Relaxed structures from a DFT study of the reaction O-H* + AsCl3 → O-AsCl2* + HCl (first ligand exchange) on hydroxylated α-Al2O3(0001), with 15.3 bridging OH per nm²

They can include metastable forms, forms that only their symmetry keeps from distorting, and reference structures, such as a clean host or a free molecule. Many lattices were held, and may come from another functional. Learned potentials proposed many of the starting structures, and made any amorphous part.

A slab (49 Al, 1 As, 2 Cl, 20 H and 84 O atoms), relaxed in r2SCAN+rVV10 with the first 35 atoms held:
156
Lattice="12.5758 0 0 -6.2879 10.891 0 0 0 25" pbc="T T F"
Al 0.001 0 6
Al 8.085 1.556 6
Al 3.594 3.112 6
Al -0.897 4.668 6
Al 7.187 6.224 6
Al 2.696 7.78 6
Al -1.796 9.335 6
O 11.002 0.59 6.137
O 1.299 1.069 6.137
O 3.871 1.453 6.137
O 6.511 2.146 6.137
O 9.383 2.625 6.137
O -0.621 3.009 6.137
O 2.019 3.702 6.137
O 4.892 4.181 6.137
O 7.464 4.565 6.137
O -2.472 5.258 6.137
O 0.401 5.737 6.137
O 2.972 6.121 6.137
O 5.612 6.814 6.137
O -4.091 7.293 6.137
O -1.519 7.677 6.137
O 1.121 8.369 6.137
O 3.994 8.848 6.137
O 6.565 9.233 6.137
O -3.37 9.925 6.137
O -0.498 10.404 6.137
O 2.074 10.788 6.137
Al 5.39 1.038 7.002
Al 0.899 2.594 7.002
Al 8.984 4.149 7.002
Al 4.492 5.705 7.002
Al 0.001 7.261 7.002
Al -4.49 8.817 7.002
Al 3.594 10.373 7.002
Al 2.696 0.52 7.281
Al 10.78 2.074 7.279
Al 6.289 3.63 7.278
Al 1.798 5.186 7.279
Al -2.695 6.741 7.276
Al 5.391 8.3 7.279
Al 0.9 9.856 7.277
O 4.281 0.066 8.282
O 6.788 0.557 8.278
O 9.599 0.931 8.275
O -0.212 1.624 8.278
O 2.297 2.12 8.283
O 5.108 2.488 8.281
O 7.867 3.176 8.278
O 10.377 3.67 8.269
O 0.619 4.047 8.283
O 3.376 4.731 8.282
O 5.885 5.223 8.276
O 8.695 5.598 8.271
O -1.115 6.291 8.275
O 1.399 6.781 8.279
O 4.204 7.15 8.279
O 6.971 7.849 8.273
O -3.089 8.339 8.274
O -0.28 8.71 8.281
O 2.478 9.401 8.277
O 4.994 9.897 8.274
O -4.769 10.27 8.275
Al -0.906 4.663 9.141
Al 7.183 6.223 9.142
Al 2.695 7.781 9.149
Al -1.794 9.334 9.148
Al 0.006 0.005 9.154
Al 8.087 1.553 9.153
Al 3.599 3.108 9.156
Al 5.392 1.032 9.614
Al 0.896 2.597 9.617
Al 8.969 4.145 9.605
Al 4.489 5.701 9.607
Al 0 7.265 9.598
Al -4.487 8.824 9.6
Al 3.6 10.376 9.605
O -0.636 3.237 10.444
O -2.298 5.147 10.449
O 5.803 6.708 10.447
O 8.303 7.185 10.438
O 3.819 8.736 10.441
O 6.577 9.471 10.448
O 8.368 0.119 10.456
O 11.191 0.481 10.461
O 1.118 0.971 10.469
O 3.867 1.672 10.462
O 6.694 2.029 10.466
O 9.191 2.518 10.459
O 2.212 3.6 10.493
O 4.688 4.079 10.482
O 7.451 4.789 10.456
O 0.197 5.646 10.461
O 2.966 6.315 10.479
O -1.515 7.895 10.467
O 1.317 8.238 10.475
O -3.174 9.813 10.459
O -0.665 10.283 10.474
Al 2.702 0.51 11.4
Al 10.775 2.074 11.386
Al 6.283 3.633 11.4
Al 1.749 5.184 11.374
Al -2.718 6.736 11.368
Al 5.426 8.325 11.377
Al 0.94 9.836 11.376
Al 12.557 0.029 11.733
Al 8.055 1.578 11.723
Al 3.583 3.112 11.73
Al -0.95 4.69 11.704
Al 7.179 6.252 11.703
Al 2.768 7.774 11.713
Al -1.801 9.347 11.709
O 0.586 4.239 12.518
O 8.696 5.757 12.544
H 4.667 6.447 12.512
O 6.953 0.404 12.606
O 9.597 1.105 12.563
O -0.43 1.553 12.619
O 2.456 1.99 12.611
H 0.321 2.172 12.647
O 5.121 2.658 12.554
O 7.645 3.103 12.616
O 10.515 3.56 12.596
O 6.004 5.163 12.572
O -1.379 6.202 12.622
H -0.771 6.951 12.648
O 4.306 7.35 12.563
O 6.808 7.786 12.58
O -2.953 8.229 12.574
H 7.566 8.394 12.605
O -0.257 8.81 12.605
O 2.302 9.285 12.601
O 5.128 9.783 12.572
O -4.762 10.441 12.563
O -2.197 10.856 12.624
H 4.827 0.602 12.656
H 8.399 3.718 12.655
O 3.142 4.621 12.725
O 1.691 6.637 12.68
H 3.055 9.9 12.661
H 0.91 7.141 12.94
H 7.357 0.16 13.443
H -1.679 3.297 13.439
H 5.386 9.419 13.424
H 9.774 1.351 13.472
H 2.793 1.749 13.479
H 5.257 2.889 13.481
H 0.707 4.382 13.466
H 6.236 4.919 13.475
H 8.875 5.965 13.461
H -2.674 7.979 13.458
H -0.159 9.216 13.472
H -4.607 10.667 13.481
As 3.2 5.411 14.269
Cl 4.725 4.024 15.324
Cl 1.449 4.482 15.414

A slab (49 Al, 1 As, 2 Cl, 20 H and 84 O atoms), relaxed in r2SCAN+rVV10 with the first 35 atoms held:
156
Lattice="12.5758 0 0 -6.2879 10.891 0 0 0 25" pbc="T T F"
Al 0.001 0 6
Al 8.085 1.556 6
Al 3.594 3.112 6
Al -0.897 4.668 6
Al 7.187 6.224 6
Al 2.696 7.78 6
Al -1.796 9.335 6
O 11.002 0.59 6.137
O 1.299 1.069 6.137
O 3.871 1.453 6.137
O 6.511 2.146 6.137
O 9.383 2.625 6.137
O -0.621 3.009 6.137
O 2.019 3.702 6.137
O 4.892 4.181 6.137
O 7.464 4.565 6.137
O -2.472 5.258 6.137
O 0.401 5.737 6.137
O 2.972 6.121 6.137
O 5.612 6.814 6.137
O -4.091 7.293 6.137
O -1.519 7.677 6.137
O 1.121 8.369 6.137
O 3.994 8.848 6.137
O 6.565 9.233 6.137
O -3.37 9.925 6.137
O -0.498 10.404 6.137
O 2.074 10.789 6.137
Al 5.391 1.038 7.002
Al 0.899 2.594 7.002
Al 8.984 4.149 7.002
Al 4.492 5.705 7.002
Al 0.001 7.261 7.002
Al -4.491 8.817 7.002
Al 3.594 10.373 7.002
Al 2.696 0.52 7.281
Al 10.78 2.074 7.279
Al 6.288 3.63 7.279
Al 1.798 5.186 7.279
Al -2.695 6.741 7.276
Al 5.391 8.3 7.279
Al 0.9 9.856 7.277
O 4.281 0.066 8.282
O 6.788 0.557 8.278
O 9.599 0.931 8.275
O -0.212 1.624 8.277
O 2.297 2.12 8.283
O 5.108 2.488 8.281
O 7.867 3.176 8.278
O 10.376 3.67 8.269
O 0.619 4.047 8.283
O 3.377 4.731 8.282
O 5.885 5.223 8.276
O 8.695 5.598 8.271
O -1.115 6.291 8.275
O 1.399 6.781 8.278
O 4.204 7.15 8.278
O 6.971 7.849 8.273
O -3.089 8.339 8.274
O -0.28 8.71 8.28
O 2.478 9.401 8.277
O 4.994 9.897 8.274
O -4.769 10.27 8.275
Al -0.906 4.663 9.141
Al 7.183 6.223 9.141
Al 2.695 7.781 9.148
Al -1.794 9.334 9.148
Al 0.007 0.005 9.154
Al 8.087 1.553 9.153
Al 3.599 3.108 9.156
Al 5.392 1.033 9.614
Al 0.896 2.598 9.616
Al 8.968 4.145 9.605
Al 4.489 5.701 9.606
Al 0 7.265 9.598
Al -4.487 8.824 9.6
Al 3.601 10.376 9.605
O -0.637 3.237 10.443
O -2.299 5.147 10.448
O 5.803 6.708 10.446
O 8.303 7.185 10.438
O 3.819 8.735 10.441
O 6.577 9.471 10.448
O 8.368 0.118 10.456
O 11.192 0.481 10.461
O 1.118 0.971 10.468
O 3.868 1.673 10.462
O 6.694 2.029 10.466
O 9.191 2.517 10.459
O 2.212 3.601 10.493
O 4.688 4.079 10.482
O 7.451 4.789 10.455
O 0.196 5.645 10.46
O 2.966 6.314 10.479
O -1.515 7.896 10.466
O 1.317 8.237 10.474
O -3.173 9.814 10.458
O -0.665 10.284 10.474
Al 2.702 0.51 11.399
Al 10.775 2.073 11.385
Al 6.284 3.633 11.4
Al 1.749 5.184 11.373
Al -2.719 6.736 11.368
Al 5.426 8.324 11.377
Al 0.941 9.836 11.375
Al 12.557 0.028 11.733
Al 8.055 1.578 11.723
Al 3.584 3.113 11.73
Al -0.951 4.691 11.704
Al 7.179 6.252 11.702
Al 2.768 7.773 11.712
Al -1.801 9.347 11.709
O 0.586 4.239 12.515
O 8.696 5.757 12.543
H 4.668 6.445 12.512
O 6.953 0.403 12.606
O 9.598 1.104 12.562
O -0.429 1.553 12.619
O 2.454 1.992 12.61
H 0.322 2.171 12.644
O 5.122 2.658 12.555
O 7.646 3.103 12.616
O 10.514 3.559 12.595
O 6.003 5.163 12.568
O -1.381 6.202 12.622
O 4.305 7.348 12.565
O 6.807 7.785 12.58
O -2.953 8.23 12.573
H 7.566 8.393 12.604
O -0.257 8.809 12.605
O 2.302 9.284 12.601
O 5.128 9.782 12.572
O -4.762 10.441 12.562
O -2.197 10.857 12.624
H 4.826 0.603 12.657
H 8.399 3.718 12.655
O 3.143 4.624 12.725
O 1.687 6.637 12.678
H -0.771 6.949 12.653
H 3.056 9.899 12.66
H 0.907 7.145 12.933
H 7.359 0.158 13.442
H -1.682 3.297 13.439
H 5.386 9.417 13.424
H 9.776 1.346 13.472
H 2.786 1.751 13.48
H 5.259 2.891 13.481
H 0.709 4.368 13.464
H 6.225 4.922 13.475
H 8.876 5.962 13.461
H -2.677 7.98 13.457
H -0.159 9.217 13.471
H -4.603 10.661 13.48
As 3.189 5.412 14.27
Cl 4.742 4.05 15.319
Cl 1.456 4.436 15.409
